Within AM05, InGa3Al2P3Sb2As (P1) (remark: doubtful: it includes the strain energy of another functional's geometry) is found to have a mixing enthalpy with respect to R3 In₄Al₂P₃Sb₂As and R3 Ga₄Al₂P₃Sb₂As of 13.40 meV per atom.